r2SCAN predicts that CaPt2SiGe (I4mm) has an out-of-plane (c-axis) ρλ product of 15.19 10⁻¹⁶ Ω m².
r2SCAN gives tetragonal ZnSr2Ba2 (P4/mmm) an out-of-plane (c-axis) ρλ product of 26.24 10⁻¹⁶ Ω m².
r2SCAN gives tetragonal PdCu2Ti3 (P4/mmm) (in the unit cell of Ti3Ir2Pd) an out-of-plane (c-axis) ρλ product of 22.15 10⁻¹⁶ Ω m².
r2SCAN predicts that tetragonal AgCuBa2C (P4/mmm) has an out-of-plane (c-axis) ρλ product of 19.04 10⁻¹⁶ Ω m².
PBEsol gives Ta3W2Nb (P4/mmm) an out-of-plane (c-axis) ρλ product of 8.503 10⁻¹⁶ Ω m².
PBEsol gives Ag2ZnCd (I-4m2) (remark: doubtful) an out-of-plane (c-axis) ρλ product of 13.25 10⁻¹⁶ Ω m².
AM05 predicts that rhombohedral Sc3C2 (R-3m) has an out-of-plane (c-axis) ρλ product of 2510 10⁻¹⁶ Ω m².
r2SCAN predicts that CaHfNbIr2 (I-4m2) has an out-of-plane (c-axis) ρλ product of 15.98 10⁻¹⁶ Ω m².
PBEsol predicts that trigonal AlInCaGe2 (P3m1) has an out-of-plane (c-axis) ρλ product of 86.26 10⁻¹⁶ Ω m², a Poisson's ratio from the Hill-averaged bulk and shear moduli of 0.257, a polycrystalline longitudinal sound velocity of 4.521 km s⁻¹, a transverse acoustic velocity vT in polycrystalline form of 2.584 km s⁻¹ and a Debye temperature from elastic constants of 301.4 K.
r2SCAN gives CdTi2Mo (P4/mmm) an out-of-plane (c-axis) ρλ product of 13.05 10⁻¹⁶ Ω m².
r2SCAN gives tetragonal Rh2SrSiAs (I4mm) an out-of-plane (c-axis) ρλ product of 19.10 10⁻¹⁶ Ω m².
r2SCAN predicts that rhombohedral Nb3Ti2 (R-3m) (in the unit cell of Ti2W3) has an out-of-plane (c-axis) ρλ product of 8.294 10⁻¹⁶ Ω m².
PBEsol predicts that tetragonal Zn3CuBa (I4mm) has an out-of-plane (c-axis) ρλ product of 15.61 10⁻¹⁶ Ω m².
r2SCAN gives tetragonal CaGeN (P4/nmm) (remark: doubtful) an out-of-plane (c-axis) ρλ product of 122.6 10⁻¹⁶ Ω m².
PBEsol predicts that hexagonal Zn5Y (P6/mmm) has an out-of-plane (c-axis) ρλ product of 12.59 10⁻¹⁶ Ω m².
r2SCAN gives hexagonal CoWGe (P6_3mc) (in the unit cell of NbCoGe) an out-of-plane (c-axis) ρλ product of 8.471 10⁻¹⁶ Ω m².